Within r²SCAN, tetragonal Al$_5$PtPd$_2$ intermetallic in I4/mmm is found to have a DOS within ~0.2 eV of E$_F$ of 0.203 states/eV per atom, a G$_{Hill}$ of 66.57 GPa, a Hill-averaged Young's modulus of 174.6 GPa, an elastic modulus C$_{11}$ of 238.8 GPa, an elastic modulus C$_{12}$ of 115.0 GPa and an elastic modulus C$_{13}$ of 123.5 GPa. tetragonal RaCr$_2$Bi$_2$ intermetallic in I4/mmm (+1% biaxial strain in the (110) plane) was studied in r²SCAN, where its DOS within ~0.2 eV of E$_F$ equals 0.501 states/eV per atom, its max. atomic spin moment m$_s$ equals 3.986 μ_B, its strain energy per atom equals 1.005 meV/atom and its average in-plane stress (σ$_{xx}$ + σ$_{yy}$)/2 (tensile > 0) equals 0.554 GPa. Within DFT-LDA, tetragonal PdIn$_3$Bi$_3$ intermetallic in I4mm (remark: doubtful) is found to have a DOS within ~0.2 eV of E$_F$ of 0.463 states/eV per atom. orthorhombic LiZr$_4$In intermetallic in Cmmm was studied in GGA-PBEsol, where its DOS within ~0.2 eV of E$_F$ equals 0.792 states/eV per atom, its G$_{Hill}$ equals 27.49 GPa, its Hill-averaged Young's modulus equals 73.25 GPa, its ν$_H$ equals 0.332, its aggregate compressional wave velocity V$_P$ equals 4.136 km/s and its v$_t$ (polycrystal) equals 2.072 km/s. Within rVV10, PdS in P63/mmc is found to have a DOS within ~0.2 eV of E$_F$ of 0.553 states/eV per atom. Within PBEsol+SOC, tetragonal RuCo$_4$Ga$_3$ intermetallic in P4/mmm is found to have a DOS within ~0.2 eV of E$_F$ of 0.818 states/eV per atom, a max. atomic spin moment m$_s$ of 0.468 μ_B and a magnitude of the largest atomic orbital magnetic moment of 0.016 μ_B. Within r²SCAN, cubic TiCo$_3$ intermetallic in Fm$\bar{3}$m is found to have a DOS within ~0.2 eV of E$_F$ of 1.108 states/eV per atom, an average electron speed at the Fermi level of 2.442 10⁵ m/s, a spin polarization near E$_F$ of -41.59 % and a max. atomic spin moment m$_s$ of 1.972 μ_B. Within HSE12, cubic Mo in Fd$\bar{3}$m is found to have a DOS within ~0.2 eV of E$_F$ of 0.661 states/eV per atom.